First-principles data

Compound & System & Theory & Remark & Result \\
\hline
vacuum-separated Hf$_{0.5}$Zr$_{0.5}$O$_2$ (100) slab containing 6 cation planes and constructed from the antipolar orthorhombic structure (space group Pbca) & indices based on a 10.0 × 5.2 × 5.1 Å unit cell, alternating Hf/Zr layers, 1 substitution(s) of 2 F for one O per 27 Å² on each side & HSE06 on r2SCAN+rVV10 geometries & not checked against measurements; the k-mesh can miss a band edge & energy from the valence band maximum to the vacuum level (average of both surfaces) 9.78 eV; electron affinity E$_{vac}$ − E$_C$ (avg. of both sides) 4.03 eV; theoretical E$_g$ (counting any surface states) 5.75 eV \\
a free-standing (110) film of 6 cation layers cut from polar orthorhombic (Pca21) HfO2 & polar axis c, bare & r2SCAN+rVV10 & not checked against measurements; the k-mesh can miss a band edge & energy from the valence band maximum to the vacuum level (average of both surfaces) 5.89 eV; electron affinity E$_{vac}$ − E$_C$ (avg. of both sides) 1.63 eV; theoretical E$_g$ (counting any surface states) 4.26 eV \\
substrate-free ZrO$_2$ film with a thickness of 8 cation layers, cut parallel to the (101) plane of the polar Pca21 crystal & polar c axis, bare surfaces & one-shot HSE06 on r2SCAN+rVV10 orbitals and geometries & this method missed its lab check; it may have no barrier to the lower form; only metastable; the k-mesh can miss a band edge & ionization energy from the bulk VBM at the positive polar surface 6.69 eV; ionization energy from the bulk VBM at the negative polar surface 8.37 eV \\